Zn2CoFe3O8 (R-3m) | r2SCAN+U | bulk modulus 185 GPa
HgSn12Se24 (R-3) | r2SCAN+rVV10 | bulk modulus 30 GPa
TlDySe2 (R-3m) | r2SCAN+rVV10 | bulk modulus 47 GPa
NaGeSi2BO8 (P-1) | r2SCAN+rVV10 | bulk modulus 69 GPa
In2Ga3AlAs6 (Pc) | r2SCAN+rVV10 | bulk modulus 70 GPa
Na2Mg5Al4P8 (P1) | DFT-r2SCAN | bulk modulus 47 GPa
LaPd5CuSn (P4/mmm) | DFT-r2SCAN | bulk modulus 131 GPa
AgGaTeSe (I212121) | r2SCAN+rVV10 | bulk modulus 52 GPa
SbAs3Te6 (P21/m) | r2SCAN+rVV10 | bulk modulus 25 GPa
Ni9Pd2B10 (C2/m) | DFT-r2SCAN | bulk modulus 251 GPa
Ni7Cu4Sn3Sb5 (Amm2) | DFT-r2SCAN | bulk modulus 121 GPa
KNO3 (Pmmn) | r2SCAN+rVV10 | bulk modulus 31 GPa